orthorhombic Cs2LiVS4 in Fddd, #70 by GGA-PBE → magnetic moment 0.00 μB per atom
rhombohedral Mn3NiSi4 in R3, #146 by r²SCAN → magnetic moment 0.65 μB per atom
cubic HfIrSn in F-43m, #216 by GGA-PBEsol → magnetic moment 0.00 μB per atom
GdN in Fm-3m by GGA-PBE → magnetic moment 3.50 μB per atom; vs experimental value: saturation moment per atom = 3.3 μB (0 K)
rhombohedral NpPtB2 in R-3m, #166 by GGA-PBE → magnetic moment 0.91 μB per atom
CsCoAlO4 in Pna21 by r²SCAN → magnetic moment 0.00 μB per atom
orthorhombic SbICl2 in Pnma, #62 by r2SCAN+rVV10 → magnetic moment 0.00 μB per atom
hexagonal SrMn4Bi5 in P63/mmc, #194 by r²SCAN (remark: the magnetic order is undecided) → magnetic moment 1.53 μB per atom